At the evGW0 from r2SCAN level, Mg2Sn3O8 (P63mc) shows a lowest direct quasiparticle bandgap at the evGW₀ level of 4.96 eV.